[r2SCAN] Nd2HfN3 (P-3m1): volumetric mass density = 9.47 g/cm3, signed distance to the hull of all other phases (positive above) = 28 meV/atom, total DOS at the Fermi energy = 0.18 per eV per atom
[r2SCAN] Ni2CuZn (Pmma): mean atomic volume = 11.2 Å^3/atom
[r2SCAN+rVV10] Hf5Ti8Se12S14 (P-3m1) (remark: the magnetic order is undecided): net spin moment = 0.00 Bohr magnetons per atom
[RPA, on RPBE's structures] Ti3WC4 (Pm-3m), (100) surface plane, sites: 2: CO adsorption energy (RPA) = -0.10 eV
[r2SCAN] Hf2TiSi2 (P4/mbm): bulk modulus B0 = 151 GPa
[r2SCAN] MnIrB (Cmcm), (170) surface plane: specific surface energy = 2.37 J/m²
[the study of a defect (r2SCAN, against HSE06's band edges, with one trapped carrier's self-interaction removed)] BiAlSiO5 (P21/c), Be dopant on an Al site (Be(Al)): defect formation energy at mid-gap under the most favorable growth conditions = 1.11 eV
[PBEsol] BiNbO4 (Pnna): net spin moment = 0.00 Bohr magnetons per atom
[LDA] Sc5Pd4Pt5ZnSn4 (I-4), (110) surface plane: vacuum work function = 4.22 eV
[r2SCAN] RbSc3Ti2N6 (P-3m1): E_f = -1.76 eV per atom
[r2SCAN] MgTiGa2B3 (R-3m), (0001) surface plane: vacuum work function = 4.54 eV
[HSE06] CaSb2Te4 (R-3m): calculated lowest direct bandgap = 0.87 eV, calculated Eg (with SOC) = 0.51 eV